crystal  case  theory  total oxygen spin population [electrons]  total titanium spin population [electrons]
rutile (TiO2)  V_O, q = 0, S = 1, approximate C1 symmetry  PBEsol on HSE06 geometries  0.06  1.94